{"compound": "O-atom transfer Ir(CH2CHCH2)(CO)2(g) + N2O(g) → IrO(CH2CHCH2)(CO)2(g) + N2(g)", "method": "ωB97M-V//ωB97X-D3(BJ)", "remark": "this method missed its lab check on activation energies; a far lower saddle may exist", "transition-state enthalpy at 298 K (relative to the separated reactants, singlet path, step 2 of 2) [kJ/mol]": 180.2}
{"compound": "the gas-phase ligand exchange NiCl2 + SiH2Cl2 → NiHCl + SiHCl3", "method": "r2SCAN-D4//ωB97X-D3(BJ) (ωB97X-V for some structures)", "remark": "not checked against measurements", "transition-state enthalpy at 298 K (relative to the separated reactants, triplet path, step 1 of 2) [kJ/mol]": 8.1}
{"compound": "the gas-phase ligand exchange Cu(acac)2 + SiCl4 → Cu(acac)Cl + SiCl3OC(CH3)(CHC(CH3)(O))", "system": "acac: acetylacetonate", "method": "PBE0-D3(BJ)//ωB97X-D3(BJ)", "remark": "not checked against measurements", "transition-state enthalpy at 298 K (relative to the separated reactants, doublet path, step 2 of 2) [kJ/mol]": 29.3}
{"compound": "the gas-phase ligand exchange Pt(acac)2 + Al(CH3)2Cl → Pt(acac)Cl + Al(acac)(CH3)2", "system": "acac: acetylacetonate", "method": "PBE0-D3(BJ)//ωB97X-D3(BJ)", "remark": "not checked against measurements", "transition-state enthalpy at 298 K (relative to the separated reactants, singlet path, step 1 of 2) [kJ/mol]": -9.7}
{"compound": "the gas-phase oxidative addition CoH(PF3)3 + H2 → CoH3(PF3)3", "method": "PW6B95-D3(BJ)//ωB97X-D3(BJ)", "remark": "the same calculation in ωB97M-V missed its lab check on activation energies", "transition-state enthalpy at 298 K (relative to the separated reactants, singlet path, step 2 of 2) [kJ/mol]": -57.4}
{"compound": "Co(CH2CHCH2)(CO)3 + TiCl4 → CoCl(CO)3 + Ti(CH2CHCH2)Cl3 (gas-phase ligand exchange)", "method": "r2SCAN-D4//ωB97X-D3(BJ)", "remark": "not checked against measurements", "transition-state enthalpy at 298 K (relative to the separated reactants, singlet path, step 1 of 2) [kJ/mol]": 93.0}
{"compound": "gas-phase ligand exchange Rh(acac)(cod) + Al(CH3)2Cl → Rh(cod)Cl + Al(acac)(CH3)2", "system": "acac: acetylacetonate, cod: 1,5-cyclooctadiene", "method": "PW6B95-D3(BJ)//ωB97X-D3(BJ)", "remark": "not checked against measurements", "transition-state enthalpy at 298 K (relative to the separated reactants, singlet path, step 1 of 2) [kJ/mol]": -47.7}
{"compound": "gas-phase silylation Rh(Me-amd)(CO)2 + SiH4 → Rh(SiH3)(CO)2 + HMe-amd", "system": "HMe-amd: N,N'-dimethylacetamidine, Me-amd: N,N'-dimethylacetamidinate", "method": "r2SCAN-D4//ωB97X-D3(BJ)", "remark": "not checked against measurements; DFT didn't confirm the whole path; the saddle lies below the separated products; part of the path wasn't followed, so the barrier may be higher", "transition-state enthalpy at 298 K (relative to the separated reactants, singlet path) [kJ/mol]": 47.6}
{"compound": "gas-phase silylation Ir(hfac)(CO)2 + SiH4 → Ir(SiH3)(CO)2 + Hhfac", "system": "Hhfac: hexafluoroacetylacetone (enol), hfac: hexafluoroacetylacetonate", "method": "PBE0-D3(BJ)//ωB97X-D3(BJ)", "remark": "not checked against measurements", "transition-state enthalpy at 298 K (relative to the separated reactants, singlet path, step 1 of 2) [kJ/mol]": 45.0}
{"compound": "BBr3 + BCl3 → BBr2Cl + BBrCl2 (gas-phase ligand exchange)", "method": "PW6B95-D3(BJ)//ωB97X-D3(BJ)", "remark": "not checked against measurements", "transition-state enthalpy at 298 K (relative to the separated reactants, singlet path, step 1 of 2) [kJ/mol]": 59.8}
{"compound": "the gas-phase addition MoO2(acac)2 + BCl3 → MoO(BCl2O)(acac)2Cl", "system": "acac: acetylacetonate", "method": "PBE0-D3(BJ)//ωB97X-D3(BJ)", "remark": "not checked against measurements", "transition-state enthalpy at 298 K (relative to the separated reactants, singlet path, step 2 of 2) [kJ/mol]": -19.6}
{"compound": "the gas-phase reaction CoCp(CO)2 + Si(OCH3)(OSiH3)3 → Co(CH3O)(CO)2 + Si(OSiH3)3(cyclo[CHCHCHCHCH])", "system": "second reactant: a molecular model of a methoxy group; surface modeled: silica", "method": "PW6B95-D3(BJ)//ωB97X-D3(BJ)", "remark": "not checked against measurements; a lower saddle may exist", "transition-state enthalpy at 298 K (relative to the separated reactants, triplet path, step 2 of 2) [kJ/mol]": 156.7}
{"compound": "the gas-phase reaction Si(OCH3)3(CH2CH2CH3) + Si(OH)(OSiH3)3 → Si(OH)(OCH3)2(CH2CH2CH3) + Si(OCH3)(OSiH3)3", "system": "second reactant: a molecular model of a lone silanol; surface modeled: silica", "method": "PBE0-D3(BJ)//ωB97X-D3(BJ)", "remark": "not checked against measurements; one step's saddle wasn't found in DFT", "transition-state enthalpy at 298 K (relative to the separated reactants, singlet path, step 1 of 2) [kJ/mol]": 54.7}
{"compound": "gas-phase ligand exchange Sc(Me-amd)Cp2 + Si2H6 → ScHCp2 + CH3NC(CH3)N(CH3)SiH2SiH3", "system": "Me-amd: N,N'-dimethylacetamidinate", "method": "ωB97M-V//ωB97X-D3(BJ)", "remark": "not checked against measurements", "transition-state enthalpy at 298 K (relative to the separated reactants, singlet path, step 2 of 2) [kJ/mol]": 58.5}
{"compound": "gas-phase ligand exchange Ir(Me-amd)(CO)2 + Si2H6 → IrH(CO)2 + CH3NC(CH3)N(CH3)SiH2SiH3", "system": "Me-amd: N,N'-dimethylacetamidinate", "method": "PBE0-D3(BJ)//ωB97X-D3(BJ)", "remark": "not checked against measurements", "transition-state enthalpy at 298 K (relative to the separated reactants, singlet path, step 1 of 2) [kJ/mol]": 27.0}
{"compound": "ligand exchange Rh(acac)(COD) + BCl3 → Rh(COD)Cl + BCl2OC(CH3)(CHC(CH3)(O)) in the gas phase", "system": "acac: acetylacetonate, cod: 1,5-cyclooctadiene", "method": "r2SCAN-D4//ωB97X-D3(BJ)", "remark": "not checked against measurements", "transition-state enthalpy at 298 K (relative to the separated reactants, singlet path, step 2 of 2) [kJ/mol]": -30.9}